crystal	space group	system	functional	remark	result
Pt$_4$Ni$_4$Ge$_3$Si$_5$	Pm	-	MACE-MPA-0 (machine-learned potential)	-	isotropic shear modulus μ (Hill approximation) 62.42 GPa; Hill Young's modulus E$_H$ 164.9 GPa; Hill-averaged Poisson ratio 0.321; longitudinal sound speed in the polycrystalline material 4.884 km s⁻¹; transverse elastic wave velocity in the polycrystal 2.506 km s⁻¹; θ$_D$ from elastic constants 344.0 K
gamma-TiAl	P4/mmm	-	DFT (PBE)	-	ρ$_{0λ}$ within the basal plane 8.344 10⁻¹⁶ Ω m²; out-of-plane (c-axis) ρλ product 10.56 10⁻¹⁶ Ω m²
beta-sodium disulfide	-	-	r2SCAN meta-GGA	-	calculated E$_g$^dir 1.551 eV
ordered Sc$_{0.5}$Al$_{0.5}$N	I4$_1$/amd	-	DFT (PBE)	-	ΔH$_f$ -1.4 eV atom⁻¹
FeVCrO$_4$	Imma	-	PBE+U	-	net magnetic moment μ 0.1 Bohr magnetons per atom
Li4Tl2CSe	R-3m	-	DFT (PBE)	-	DOS near E$_F$ (about ±0.2 eV) 0.273 states/eV per atom
HfV$_3$Si$_4$	Pmm2	(100) biaxial strain, ε = -1%	DFT (PBE)	-	cell parameter a 3.210 angstrom; cell parameter along the b axis 7.792 angstrom; cell parameter along the c axis 4.599 angstrom; ρ$_{calc}$ 6.405 g cm⁻³; average nearest-neighbor distance ⟨d$_{NN}$⟩ 2.546 angstrom; distance from vanadium to the closest atom in its first coordination shell 2.498 angstrom
ordered Cd$_{0.5}$Hg$_{0.5}$Te	P3m1	-	DFT-LDA	without LO-TO splitting	highest-frequency Γ mode without LO–TO splitting 152 1/cm
Hf$_2$Ti$_3$CN$_4$	C2/m	(100) biaxial strain, ε = +1%	DFT-LDA	-	longest N–neighbour distance in the first coordination sphere 2.213 angstrom; ε$_{zz}$ (z normal to the (100) plane) -0.485 %
HfZr$_2$SiO$_8$	C2/m	-3% axial strain in the [100] direction	DFT (PBEsol)	without LO-TO splitting	highest-frequency Γ mode without LO–TO splitting 816 1/cm
CoRu3Si8	R-3m	on the lattice of CoNi3Si8	DFT (PBE)	-	average nearest-neighbor distance ⟨d$_{NN}$⟩ 2.311 angstrom; mean bond length between the Ru site and its 8 nearest neighbours 2.369 angstrom
HfSnS4	-	sheet, +1.5% uniaxial strain along a shortest lattice vector	DFT-LDA	-	ionization energy 6.7 eV